CH$_{3}$OH* → CH$_{3}$* + OH* on Mo(110) precovered with 10.7 F atoms/nm², surface cell area 1.12 nm²
functional: optB88-vdW//rev-vdW-DF2
remark: the same calculation in rev-vdW-DF2 missed its lab check on clean surfaces' barriers; the layer has a lower arrangement that the search missed; counts from the reactant's rearranged layer; the top may be too high, as its layer is in a higher form than the reactant's
reverse activation barrier from the separately adsorbed products: 2.48 eV
energy of the transition state less that on the clean surface, both relative to the gas: -0.04 eV